First-principles data

r2SCAN+rVV10 with HSE06 band edges gives Pnma CoB(210) on Pnma MoO3(100) (remark: this method failed a lab check: a barrier's change between two metals on one substrate) an n-SBH of 0.261 eV and a p-SBH of 2.94 eV.